{"compound": "RbMnSb (100) surface", "space_group": "No. 129", "system": "d_slab = 9.2 Å", "method": "DFT (PBEsol)", "remark": "not the ground state", "electronic DOS in a window of about ±0.2 eV centered on the Fermi energy [states/eV per atom]": 0.797, "spin polarization around the Fermi energy [%]": -7.01, "largest local magnetic moment (spin contribution) [μ_B]": 3.533}
{"compound": "Si₂GeN₄", "space_group": "No. 11", "method": "PET-OMat-S+D3(BJ) (machine-learned potential)", "formation enthalpy [eV/atom]": -0.9}